Crystal & Symmetry & Case & Theory & Surface formation energy [J/m2] \\
\hline
orthorhombic C4NTi5 & Immm & (0 0 1) surface, a half-occupied layer of TiN termination above TiC & DFT (r2SCAN) & 2.4 \\
rhombohedral Se2SmTl & R-3m & (0001) surface, a half-occupied layer of Tl termination above Se & r2SCAN+rVV10 & 0.3 \\
PbZrO3 & Amm2 & (100) surface, ending in half a plane of PbO over ZrO2 & DFT (r2SCAN) & 0.9 \\
orthorhombic Nb2P5 & Pnma & (0 0 1) surface, P termination above P, 2 Nb and P & DFT (r2SCAN) & 1.0 \\
rhombohedral In6O12W & R-3 & (0001) surface, 3 O termination above 3 O and 3 In & DFT (r2SCAN) & 0.8 \\
NbVO4 & C2/m & (001) surface, ending in 2 O over V & r2SCAN+U & 0.8 \\
orthorhombic SiTe2 & Ibam & (0 1 0) surface, Te termination above Si & r2SCAN+rVV10 & 0.2 \\
Sc4ZrO & C2/c & (001) surface, ending in half a plane of Zr over Sc & DFT (r2SCAN) & 1.5 \\
rhombohedral CNi3 & - & (10-10) surface, CNi3 termination above CNi3 & DFT (r2SCAN) & 2.3 \\
tetragonal BaO5PtSm2 & P4/mbm & (1 0 0) surface, Sm termination above 2 O & DFT (r2SCAN) & 1.5 \\
thiospinel CuS4Zr2 & - & (1 1 1) surface, a half-occupied layer of Zr termination above Cu & DFT (r2SCAN) & 0.8 \\
monoclinic As2V & C2/m & (2 0 -1) surface, As termination above As and V & DFT (r2SCAN) & 1.0 \\
Sr2Pt(OH)8 & P21/c & (100) surface, ending in H over O, H and O & DFT (r2SCAN) & 0.3 \\
ZnAl2S4 & I-4 & (110) surface, ending in half a plane of AlS2 over ZnAlS2 & DFT (r2SCAN) & 0.8 \\
cubic AlC4Ti3 & Pm-3m & (1 1 0) surface, a half-occupied layer of Ti2C2 termination above TiAlC2 & DFT (r2SCAN) & 2.4 \\
monoclinic P2PtS6 & C2 & (0 0 1) surface, 3 S termination above P & r2SCAN+rVV10 & 0.1 \\